| Crystal | Space group | Functional | Result |
|---|---|---|---|
| monoclinic Cs3NaNp2S6 | C2/m, #12 | r2SCAN+rVV10 shifted to the HSE06 gap | calculated excess of the optical onset over the energy gap 0.01 eV; energy at which direct absorption first reaches 10 per micrometre 3.49 eV; direct absorption coefficient at 589 nm 0.00 per μm; ideal solar conversion efficiency of a 0.5 micron thick PV cell without phonon-assisted absorption 10.9 % |
| tetragonal ClI4Na5 | I4/mmm, #139 | r2SCAN+rVV10 | electric field gradient Vzz at Cl -0.151 ×10²¹ V/m²; chlorine electric field gradient (EFG) asymmetry parameter 0.00; modulus of the chlorine nuclear quadrupole coupling e²Qq/h 0.299 MHz; highest nuclear quadrupole resonance frequency of chlorine 0.149 MHz |